{"formula": "lithium aluminum titanium selenide LiAlTiSe4", "sg": "P2/m, No. 10", "xc": "G0W0@HSE06 with spin-orbit coupling", "inversion energy by G0W0 (negative if inverted) [eV]": 0.98, "margin of the class by G0W0 [eV]": 0.98}
{"formula": "lithium calcium aluminum carbide LiCa2AlC2", "sg": "Ibam, No. 72", "xc": "G0W0@HSE06 with spin-orbit coupling", "inversion energy by G0W0 (negative if inverted) [eV]": 1.81, "margin of the class by G0W0 [eV]": 1.81}